compound	theory	remark	calculated Tauc gap [eV]	index of refraction at 633 nm
a-Si-Ge-O (cation ratio Si:Ge = 64:36)	r²SCAN with HSE06's shift	a learned potential made the glass	5.831	1.523
amorphous lanthanum zirconium oxide (La₀.₇₆Zr₀.₂₄O₁.₆₂)	r²SCAN with HSE06's shift	a learned potential made the glass	5.085	2.097